{"formula": "monoclinic Y3LaO6", "sg": "Cm", "xc": "MACE-MPA-0+D3(BJ) (machine-learned potential)", "volume [Å³ per atom]": 14}